Computed values

| Compound | Space group | Method | Result |
|---|---|---|---|
| Ni2ZrSi | Cmcm | DFT-r2SCAN | n(Ni 3d) per atom summed over filled states 8.8; occupied Ni 3d band center relative to the Fermi level -2.36 eV; n(Zr 4d) per atom summed over filled states 3.2; occupied Zr 4d band center relative to the Fermi level -2.66 eV; n(Si 3p) per atom summed over filled states 3.2; occupied Si 3p band center relative to the Fermi level -4.04 eV |
| monoclinic CsCu2F4 | C2/c | r2SCAN+U | n(Cs 5p) per atom summed over filled states 6.0; barycentre of the filled part of the Cs 5p band referenced to the valence band edge E_v -7.94 eV; n(Cu 3d) per atom summed over filled states 9.5; barycentre of the filled part of the Cu 3d band referenced to the valence band edge E_v -3.13 eV; n(F 2p) per atom summed over filled states 5.7; barycentre of the filled part of the F 2p band referenced to the valence band edge E_v -5.14 eV |
| tetragonal Ti2MnGa | P4/mmm | DFT-r2SCAN | n(Ti 3d) per atom summed over filled states 2.9; occupied Ti 3d band center relative to the Fermi level -2.05 eV; n(Mn 3d) per atom summed over filled states 6.0; occupied Mn 3d band center relative to the Fermi level -1.81 eV; n(Ga 4s) per atom summed over filled states 1.2; occupied Ga 4s band center relative to the Fermi level -7.23 eV |
| monoclinic Sc4Ga5Si2 | P2/m | DFT-r2SCAN | n(Sc 3d) per atom summed over filled states 1.9; occupied Sc 3d band center relative to the Fermi level -1.77 eV; n(Ga 4s) per atom summed over filled states 1.1; occupied Ga 4s band center relative to the Fermi level -6.53 eV; n(Ga 4p) per atom summed over filled states 2.3; occupied Ga 4p band center relative to the Fermi level -3.06 eV |